Calculated properties

Within r2SCAN+rVV10, the etch step (*Ge)2(*GeF)GeF + Cl2(g) → (*Ge)2GeClF + *GeClF (Cl2 breaking the Ge-Ge dimer bond) on F/Ge(100)-(2×1) with F-Ge-Ge-F dimers (in-plane cell area of 1.28 nm²) is found to have a new Ge-Cl bond length in the product, shorter of two of 2.12 Å and a product Ge-Cl bond length, longer of two newly formed bonds of 2.12 Å.